First-principles data

Q: What does HSE06 give for a (001)-oriented surface of monoclinic IrAsTe (P2_1/c) (slab thickness = 12.4 Å)?
A: The calculated band gap is 0.7 eV.

Q: What does HSE06 give for a (110)-oriented surface of orthorhombic TaWN2 (Cmc2_1) (slab thickness = 4.1 Å)?
A: The calculated band gap is 0.0 eV.